Calculated properties

With PBE0-D3(BJ) on r2SCAN+rVV10 geometries, we obtain for the reaction P=O + HF → P(F)-OH of one molecule with one P=O bond in B/P co-doped amorphous silica (3 B and 2 P per 14 Si, Si28B6P4O75 supercell) (at one 1.45 Å bond picked as typical, with the attacked P bonded to O at 1.45, O at 1.57, O at 1.57 and O at 1.58 Å, and the double bond's O to P at 1.45 Å, the 2nd of 2 such) (remark: the glass is a bond-switching model) a calculated gamma-point energy gap of the simulation cell before exposure to the molecule of 7.78 eV, a calculated zone-center band gap of the supercell with the intact molecule next to the reaction site of 7.96 eV, a calculated supercell bandgap at the Γ point in the transition state of 7.86 eV and a calculated Γ–Γ gap of the periodic cell in the product configuration of 7.84 eV.

With r2SCAN+rVV10, we obtain for the reaction B-N + HF → B-F + H-N of one molecule with one B-N bond in a-BN with sp² hybridization (one bond chosen for a low-lying TS, d(B–N) = 1.48 Å, ∠B–N–B = 102° and 143° from this bond, 3 N on the attacked B, 3 B on the leaving N) (remark: the glass is a bond-switching model; the highest of 2 saddles; the H passes by way of another atom) a calculated supercell bandgap at the Γ point in the transition state of 2.47 eV.

With PBE0-D3(BJ) on r2SCAN+rVV10 geometries, we obtain for the reaction Si-O + NH3 → Si-NH2 + H-O of one molecule with one Si-O bond in amorphous-phase MgSiO3 (single representative site, bond length 1.62 Å, nearest neighbors 4 O for the attacked Si and 1 Si and 3 Mg for the leaving O, whose other bonds lie at 80°, 128° and 139° to the breaking bond) (remark: a learned potential made the glass; the highest of 3 saddles) a calculated supercell bandgap at the Γ point in the transition state of 5.46 eV.

With PBE0-D3(BJ) on r2SCAN+rVV10 geometries, we obtain for the reaction Al-O + H2S → Al-SH + H-O of one molecule with one Al-O bond in amorphous-phase Al2O3 (one bond chosen for a low-lying TS, d(Al–O) = 1.77 Å, ∠Al–O–Al = 91° and 138° from this bond, 4 O on the attacked Al, 3 Al on the leaving O) (remark: a learned potential made the glass; the attacked bond doesn't fully break) a calculated supercell bandgap at the Γ point in the transition state of 6.16 eV and a calculated Γ–Γ gap of the periodic cell in the product configuration of 5.82 eV.